First-principles data

According to harmonic transition-state theory on RPBE//rev-vdW-DF2, the reaction Ru(cymene)(tmm)* → Ru(cymene)* + tmm* on Ru(0001) precovered with 1.9 tmm per nm² (1.59 nm² cell, cymene: p-cymene, tmm: trimethylenemethane) (remark: only an estimate, as no saddle converged; may be too fast, as any rise to the separated fragments isn't counted) has a log10 of the reactive sticking probability at 300 °C, assuming no blocking by the layer of -38.2. According to harmonic transition-state theory on r2SCAN+rVV10//rev-vdW-DF2, CH<sub>3</sub>OH(ads) → CH<sub>3</sub>O(ads) + H(ads) on Mo(110) at a (CH<sub>3</sub>)<sub>3</sub>CN precoverage of 2.9 nm⁻² (simulation cell of 1.75 nm² in the surface plane) (remark: the same calculation in rev-vdW-DF2 missed its lab check on clean surfaces' barriers; any barrier to entering the layer is left out) has a log10 of the reactive sticking probability at 300 °C, assuming no blocking by the layer of -0.3. According to harmonic transition-state theory on r2SCAN+rVV10//rev-vdW-DF2, H<sub>2</sub>O(ad) → OH(ad) + H(ad) on EtCp/Rh(211) (EtCp precoverage 1.7 × 10¹⁴ cm⁻²) (simulation cell of 1.78 nm² in the surface plane) (remark: the same calculation in rev-vdW-DF2 missed its lab check on clean surfaces' barriers; any barrier to entering the layer is left out; the slab's lower magnetic state isn't used) has a log10 of the reactive sticking probability at 300 °C, assuming no blocking by the layer of -1.2. According to harmonic transition-state theory on RPBE//rev-vdW-DF2, the reaction CH3CH(CH3)OH* → CH3CH(CH3)O* + H* on Ir(111) precovered with 1.9 (EtCp) per nm² (1.61 nm² cell) (remark: any barrier to entering the layer is left out; may be too fast, as any rise to the separated fragments isn't counted) has a log10 of the reactive sticking probability at 300 °C, assuming no blocking by the layer of -11.6.